crystal; case; method; remark; result
amorphous In-Ga-Zn oxide (In:Ga:Zn = 1:1:2); "Zn atom (bonded to 4 O; 1.72 Å from the defect) at an O vacancy (charge +2; the missing O was bonded to 1 Ga and 3 Zn; nearest metals Zn at 1.7 Å, Zn at 2.4 Å, Ga at 2.4 Å, Zn at 3.0 Å and Ga at 3.3 Å)"; LAK on r2SCAN geometries; "such values missed their lab check; a learned potential made the glass; includes a lasting rearrangement of the glass"; quadrupole coupling C_Q of ⁶⁷Zn -18.9 MHz
Ge dangling-bond defect (three Si nearest neighbors) near the interface of SiO2 with (001)-oriented relaxed Si0.75Ge0.25; 0.5 Å into the Si0.75Ge0.25 from interface 2, total charge 0, reaction: Ge• + H2O → Ge-OH + H; LC-ωPBE; "one path at one site in one model; the released atom ends up bonded, not free; not checked against measurements"; "energy of the initial state relative to the neutral dangling bond alone and H2O in the gas -0.07 eV; energy of the transition state relative to the neutral dangling bond alone and H2O in the gas 2.01 eV"
a-InGaO (In:Ga = 1:1); O atom (bonded to 2 In and 1 Ga at 1.81 to 2.17 Å), melt-quench model no. 5, without defects; HSE06 on r2SCAN geometries; "such values missed their lab check; a learned potential made the glass"; quadrupole coupling C_Q of ¹⁷O 5.31 MHz
α-quartz SiO2; nearest-neighbor F_O–C_O pair, total spin moment of 1 μB in the +2 charge state and 0 μB in the +1 charge state, with a metastable structure in the +1 charge state; DFT-r2SCAN; "one charge is never the lowest (negative U); a lower electronic state was found; the pair isn't bound at some charges; one vibration describes it poorly; such barriers missed their lab check, and real ones can be far lower"; "Marcus capture barrier (electron capture at charge +2) 0.74 eV; classical capture barrier from the configuration-coordinate curves (hole capture at charge +1) 0.04 eV; Marcus capture barrier (hole capture at charge +1) 0.02 eV"
the reaction SiH4* + I* → SiH3* + HI* on Si-terminated Mo3Si(110) precovered with 5.9 I per nm²; 1.35 nm² cell; optB88-vdW//rev-vdW-DF2; "not checked against measurements; an adsorbed state may be short-lived"; reaction energy (each species adsorbed separately) 0.57 eV
ring ligand detachment from adsorbed Ti(cyclo[CCHCHCHCH]) to form Ti* and cyclo[CCHCHCHCH]* on the mixed Si–Ti termination of Ti5Si3(0001); -; harmonic transition-state theory on r2SCAN+rVV10//rev-vdW-DF2; "the same calculation in rev-vdW-DF2 missed its lab check on barriers; run without spin, with rev-vdW-DF2's change with spin added; the program warned about an electronic state; the saddle has no imaginary mode on a rigid slab"; "log10 of the forward rate constant in s⁻¹ (200 °C) 3.0; log10 of the forward rate constant in s⁻¹ (300 °C) 4.7; log10 of the forward rate constant in s⁻¹ (400 °C) 5.8; log10 of the backward rate constant in s⁻¹ (300 °C, per site at unit coverages) 8.3"
clean (-111)-oriented monoclinic HfO2 surface; O atom (bonded to Mo) of intact adsorbed MoOCl4, adsorbed at a surface density of 0.76 × 10¹⁴ per cm²; HSE06 ΔSCF on r2SCAN+rVV10 geometries; "not checked against measurements; less sure, as electrons probably drifted into a level that the hole pulls down"; core-level O 1s binding-energy shift (relative to O bonded to Mo in gaseous MoOCl4) -2.26 eV
interstitial F in amorphous In-Ga-Zn oxide (In:Ga:Zn = 1:1:4); mean over sites; HISS; "a learned potential made the glass; not checked against measurements; a lower hop is often missed; one hop doesn't show how mobile it is"; lowest single-hop barrier (charge -1, F moves to another place) 0.84 eV